Calculated properties

rhombohedral UHo$_{3}$Cs$_{3}$S$_{8}$ [R$\bar{3}$m]
functional: r2SCAN+rVV10 shifted to the HSE06 gap
n(0): 2.06
electronic dielectric constant: 4.26
n(589 nm): 2.14
long-wavelength birefringence: 0.103
birefringence Δn at 589 nm: 0.135
direct-transition absorption onset at α = 1 × 10⁴ cm⁻¹: 2.63 eV

LiTlReBr6 [P-31c]
functional: r2SCAN+rVV10 shifted to the HSE06 gap
n(0): 2.11
electronic dielectric constant: 4.47
n(589 nm): 2.27
long-wavelength birefringence: 0.038
birefringence Δn at 589 nm: 0.061
direct-transition absorption onset at α = 1 × 10⁴ cm⁻¹: 2.58 eV

Cs2K3NiAs2 [P63/mmc]
functional: r2SCAN+rVV10 shifted to the HSE06 gap
n(0): 2.60
electronic dielectric constant: 6.76
n(589 nm): 2.41
long-wavelength birefringence: 0.559
birefringence Δn at 589 nm: 0.452
direct-transition absorption onset at α = 1 × 10⁴ cm⁻¹: 0.88 eV

Dy<sub>3</sub>CuGeS<sub>7</sub> [P6<sub>3</sub>, hexagonal]
functional: r2SCAN shifted to the HSE06 gap
n(0): 2.60
electronic dielectric constant: 6.76
n(589 nm): 2.76
long-wavelength birefringence: 0.050
birefringence Δn at 589 nm: 0.070
Abbe number (ν<sub>d</sub>): 13

C<sub>20</sub>H<sub>20</sub>N<sub>6</sub>NiO<sub>10</sub> [P-1, triclinic]
functional: r2SCAN+rVV10 shifted to the HSE06 gap
n(0): 1.78
electronic dielectric constant: 3.17
n(589 nm): 1.84
long-wavelength birefringence: 0.329
birefringence Δn at 589 nm: 0.392
direct-transition absorption onset at α = 1 × 10⁴ cm⁻¹: 2.77 eV

Ca4MnO5 [I4/m]
functional: r2SCAN+U shifted to the HSE06 gap
n(0): 1.87
electronic dielectric constant: 3.50
n(589 nm): 1.90
long-wavelength birefringence: 0.007
birefringence Δn at 589 nm: 0.008
Abbe number (ν<sub>d</sub>): 39

TlCuScBr6 [C2]
functional: r2SCAN+rVV10 shifted to the HSE06 gap
n(0): 2.29
electronic dielectric constant: 5.22
n(589 nm): 1.90
long-wavelength birefringence: 0.214
birefringence Δn at 589 nm: 0.399
direct-transition absorption onset at α = 1 × 10⁴ cm⁻¹: 1.41 eV

CsTlTeF<sub>6</sub> [P3, trigonal]
functional: r2SCAN shifted to the HSE06 gap + spin-orbit coupling
n(0): 1.71
electronic dielectric constant: 2.91
n(589 nm): 1.74
long-wavelength birefringence: 0.066
birefringence Δn at 589 nm: 0.074
Abbe number (ν<sub>d</sub>): 34